TiAg3Zn12 in P4/mmm by DFT (r2SCAN) → plasma frequency 5.26 eV, rms Fermi velocity 7.38 ×10⁵ m/s, resistivity times mean free path 14.5 ×10⁻¹⁶ Ω m², lowest plasma frequency 2.99 eV, highest plasma frequency 6.09 eV, resistivity times mean free path along best axis 11.2 ×10⁻¹⁶ Ω m²
Y3Au2Zn3 in Cmcm by DFT (r2SCAN) → resistivity times mean free path along worst axis 25.6 ×10⁻¹⁶ Ω m²
C12H14Cl4N2Pt in P-1 by r2SCAN+rVV10 shifted to the HSE06 gap → onset of direct absorption at 1 per μm 3.44 eV, computed onset above band gap 0.15 eV, onset of direct absorption at 10 per μm 5.26 eV, direct absorption at 589 nm 0.00 per μm, efficiency of an ideal solar cell 0.5 μm thick by direct absorption 1.5 %
LaAg6Zn2 in P4/mmm by DFT (r2SCAN) → field gradient Vzz (La) 2.02 ×10²¹ V/m², field gradient's asymmetry (La) 0.00, quadrupole coupling size (La) 10.1 MHz, highest NQR line (La) 2.16 MHz, field gradient Vzz (Zn) -1.93 ×10²¹ V/m², field gradient's asymmetry (Zn) 0.00
Rb3GeCl7 in P4/mbm by r2SCAN+rVV10 → mean electron mass 1.60 m_e
ScZrIr2Ga4 in Amm2 by DFT (r2SCAN) → unscreened plasma energy of free electrons 4.09 eV, least unscreened plasma energy over polarisations 3.08 eV, lowest plasmon 17.86 eV, plasmonic quality −ε1/ε2 at 633 nm 0.12, sunlight absorbed by an opaque piece 43 %, daylight through a 10 nm film 28 %
Hg5At2 in C2/m by r2SCAN+rVV10 → mean Bader charge (Hg) 0.08 e, mean Bader charge (At) -0.20 e
RbVS3 in Cmc21 by hybrid DFT (HSE06) → computed least direct gap 1.43 eV, computed band gap with spin-orbit coupling 1.43 eV
Ag3Au4Sn in I4/mmm by DFT (r2SCAN) → absorption of a small sphere in water (400 to 700 nm) 23 μm²/μm³, absorption of a small sphere in water (700 to 1350 nm) 2.5 μm²/μm³
Ni2Pd8Al in C2/m by DFT (r2SCAN) → states at the Fermi level 0.75 per eV per atom
Rb2AgCrSe4 in Fddd by r2SCAN+rVV10 → plasma frequency 1.00 eV, rms Fermi velocity 1.58 ×10⁵ m/s, resistivity times mean free path 82.1 ×10⁻¹⁶ Ω m², lowest plasma frequency 0.28 eV, highest plasma frequency 1.44 eV, resistivity times mean free path along best axis 39.9 ×10⁻¹⁶ Ω m²
LaCoRuP2 in I-4m2 by DFT (r2SCAN) → shear modulus 67.2 GPa, Young's modulus 173 GPa, Poisson ratio 0.28, density 7.08 g/cm³, hydrostatic bulk modulus 127 GPa, universal anisotropy index 0.94
Sr7In3O2 in Cmmm by DFT (r2SCAN) → elastic constant (C44) 33.6 GPa, elastic constant (C55) 34.9 GPa, elastic constant (C66) 34.1 GPa
SrIr2Sn2 in I4/mmm by DFT (r2SCAN) → mean Bader basin volume (Sr) 18.3 Å³, mean Bader basin volume (Ir) 26.5 Å³, mean Bader basin volume (Sn) 20.2 Å³
CaRh4In in F-43m by DFT (r2SCAN) → states at the Fermi level 0.72 per eV per atom
KNiNp2S4 in Cmcm by DFT (r2SCAN) → sizes of spin moments (with spin-orbit coupling, Ni) 0.55 μB, sizes of spin moments (with spin-orbit coupling, Np) 3.30 μB, net spin moment (with spin-orbit coupling) 6.75 μB per formula unit